First-principles data

At the MACE-MPA-0 (machine-learned potential) level, TiTaSi4 (F222) (-2.4% uniaxial strain along [100]) shows a strain energy of 8.078 meV per atom and a uniaxial stress (+ tensile, − compressive) of -7.562 GPa.
At the SevenNet-0 (machine-learned potential) level, Mg₂O₆SiSn (R3, rhombohedral) (biaxially strained by +3% in the (0001) plane) shows an average volume per atom of 10.8 Å³/atom.
At the PBEsol level, GeO₈Si₃ (C2/m, monoclinic) (+2% axial strain along [001] at fixed cross-section) shows an average electron effective mass of 0.41 mₑ.
At the MACE-MPA-0 (machine-learned potential) level, Ag₅O₆PbSn (P312, trigonal) (-0.75% strain applied along the [112̄0] axis) shows an average volume per atom of 15.2 Å³/atom.
At the PBE level, Fe₄Si₃Sn (R3, rhombohedral) (+0.5% strain applied along the [0001] axis) shows a net spin moment of 0.51 μB per atom.
At the EAM (force field) level, PdPt (P4/mmm, tetragonal) (keeping the NiPt lattice) shows a Hill shear modulus of 82.14 GPa, an isotropic Young's modulus in the Voigt–Reuss–Hill (VRH) scheme of 232.6 GPa, an elastic tensor component C11 of 597.2 GPa, an elastic tensor component C12 of 357.6 GPa, an elastic tensor component C13 of 442.6 GPa and an elastic tensor component C33 of 473.1 GPa.
At the optB86b-vdW level, CoNiPtSi₆ (P3m1, trigonal) (4.5 GPa) shows an average volume per atom of 13.7 Å³/atom.
At the r²SCAN level, CuPt-type As₂GaIn (remark: doubtful: the gap is so narrow that the bands may be crossed or inverted) shows a calculated direct gap Eg,dir of 0.129 eV. Measurements on Ga0.5In0.5As (alloy, F-43m) find a band gap of 0.75 eV.
According to PET-OMAD-S (machine-learned potential), In3GaSb3As (Amm2) (remark: without LO-TO splitting) has a highest phonon wavenumber at q = 0 (without LO–TO splitting) of 198 cm-1.
At the r²SCAN level, a sheet of SnSe2 (+2.4% biaxial strain in its plane) shows a frequency of the lowest Γ-point optical mode (negative values denote imaginary frequencies) of 110.7 cm-1.
According to MACE-MPA-0 (machine-learned potential), InLi₂Tm (Fm3̄m, cubic) (keeping the TmAu₂In lattice) has a Hill shear modulus of 23.58 GPa, an isotropic Young's modulus in the Voigt–Reuss–Hill (VRH) scheme of 58.22 GPa, an elastic tensor component C11 of 54.43 GPa, an elastic tensor component C12 of 27.59 GPa, an elastic tensor component C44 of 34.38 GPa and a Voigt-Reuss-Hill Poisson ratio ν_VRH of 0.234.
At the PBE level, CuZn (Pm3̄m, cubic) (keeping the AuZn lattice) shows an electronic density of states near the Fermi level (within about 0.2 eV) of 0.288 states/eV per atom and an average Fermi velocity of 13.07 10⁵ m/s.
At the PBE+D3(BJ) level, Nb2WSnSe8 (Imm2) shows a mass per unit volume of 7.022 g/cc, a ⟨dNN⟩ of 2.586 angstrom, an a-axis length of 3.422 angstrom, a lattice parameter b of 24.81 angstrom, a c-axis lattice parameter of 6.241 angstrom and an average Sn-site bond length (6 nearest neighbors) of 2.749 angstrom.
At the PET-OMat-S (machine-learned potential) level, C₃Sn₅ (Cm, monoclinic) (remark: without LO-TO splitting) shows a highest phonon wavenumber at q = 0 (without LO–TO splitting) of 508 cm-1.
According to PBEsol, Se₅Sn₄Zn (I4/mmm, tetragonal) (1.5 GPa) has a volume change of -2.908 %.
According to r²SCAN, ClCs₂F (R3̄m, rhombohedral) (biaxially strained by -1.2% in the (0001) plane) has a calculated direct gap Eg,dir of 5.610 eV.